Computed values

Q: What does GFN1-xTB (tight binding) give for Si3Ge2C3 (Cmm2) (-1.5% biaxial strain in the (001) plane)?
A: The theoretical band gap is 0.30 eV.

Q: What does PBE+U give for Co2Ni2Nb2O9 (P-3c1)?
A: The magnetization M is 0.00 Bohr magnetons per atom.

Q: What does DFT (LDA) give for NbPtNi (Imm2, no. 44) (remark: without LO-TO splitting)?
A: The highest-frequency Γ mode without LO–TO splitting is 231 cm^-1.

Task: estimate the DFT (PBE) result for Nb4CN3 (Pm, no. 6) (-1.5% biaxial strain in the (100) plane, other dimensions held).
Answer: theoretical band gap 0.00 eV